At the r2SCAN+rVV10 level, Ba2HOBr (space group P3m1) shows an electron effective mass of 1.90 m_e. According to r2SCAN+rVV10, C12H10AgN3O5 (space group C2) has an electron effective mass of 5.70 m_e. According to r2SCAN+rVV10, Rb2Eu2BiSb (space group P4mm) has an electron effective mass of 0.87 m_e. According to r2SCAN meta-GGA, CaGe2NbO7 (space group C2) has an electron effective mass of 5.90 m_e. At the r2SCAN meta-GGA level, Tl2BaMo2O8 (space group R-3m) shows an electron effective mass of 2.50 m_e. According to r2SCAN+rVV10, ordered Sn0.75Ge0.25Se (space group Pmn21) has an electron effective mass of 0.29 m_e. According to r2SCAN+rVV10, Na3La2CeTe6 (space group C2/m) has an electron effective mass of 15.00 m_e. At the r2SCAN meta-GGA level, BaY2Ge3O10 (space group P21/m) shows an electron effective mass of 0.48 m_e.